Simulation summary

Within r2SCAN, the lithium strontium tin nitride Li4Sr3Sn2N6 (C2/m) is found to have an E_f of -0.56 eV/atom. Within r2SCAN+rVV10, RaSeF (C2/m) is found to have an E_f of -2.86 eV/atom. C14H32N2O8P2 (P-1) was studied in r2SCAN+rVV10, where its E_f equals -0.34 eV/atom. Within r2SCAN+rVV10, C30H28N2S16 (P-1) is found to have an E_f of 0.07 eV/atom. Within r2SCAN, the bismuth scandium niobium oxide BiScNbO6 (P42nm) is found to have an E_f of -2.52 eV/atom. Within r2SCAN, the scandium zirconium carbide ScZr3C2 (P-3m1) is found to have an E_f of -0.64 eV/atom. the iron chromium germanide Fe2CrGe (I4/mmm) was studied in r2SCAN, where its E_f equals 0.06 eV/atom. tetrachlorodiborane(4) (Pbca) was studied in r2SCAN+rVV10, where its E_f equals -0.94 eV/atom. Within r2SCAN, the Ta-Nb-Ru compound TaNbRu (P3m1) is found to have an E_f of -0.35 eV/atom. Within r2SCAN+rVV10, the rubidium lanthanum uranium selenide Rb3La3USe8 (R-3m) is found to have an E_f of -1.96 eV/atom. the Hf-Cu-In compound HfCu9In2 (R-3m) was studied in r2SCAN, where its E_f equals -0.06 eV/atom. Within r2SCAN, the La-Co-Ru compound La8Co2Ru (C2/m) is found to have an E_f of -0.05 eV/atom. the Re-Ir-Pd compound Re6IrPd (P-6m2) was studied in r2SCAN, where its E_f equals -0.16 eV/atom. the strontium lanthanum selenide SrLaSe2 (R-3m) was studied in r2SCAN+rVV10, where its E_f equals -2.28 eV/atom. the Sm-Pd-Sn compound SmPdSn (Pnma) was studied in r2SCAN, where its E_f equals -0.99 eV/atom. PuRuSi (Pnma) was studied in r2SCAN, where its E_f equals -0.72 eV/atom. the La-Y-Ni compound La2YNi (Pnma) was studied in r2SCAN, where its E_f equals -0.16 eV/atom. Within r2SCAN+rVV10, La4SnBiO (Cmcm) is found to have an E_f of -1.58 eV/atom. the Ba-In-Bi compound Ba2InBi3 (Pnma) was studied in r2SCAN+rVV10, where its E_f equals -0.80 eV/atom. Sc6GaTe5 (C2/m) was studied in r2SCAN+rVV10, where its E_f equals -1.25 eV/atom. Within r2SCAN+rVV10, Na3Ac2UTe6 (C2/m) is found to have an E_f of -1.48 eV/atom. the Sc-Mg-Rh-Ir compound ScMgRhIr (F-43m) was studied in r2SCAN, where its E_f equals -0.81 eV/atom. Within r2SCAN+rVV10, B2 cerium monotelluride is found to have an E_f of -1.59 eV/atom. In the lab, CeTe (Fm-3m) shows a formation enthalpy of -336 kJ/mol, or -1.74 eV/atom (calorimetry). Within r2SCAN+rVV10, RbH2ICl8 (P-1) is found to have an E_f of -0.75 eV/atom.